Calculated properties

Y5LaTe4 in R-3m, rhombohedral was studied in r²SCAN+rVV10, where its formation energy equals -1.18 eV per atom.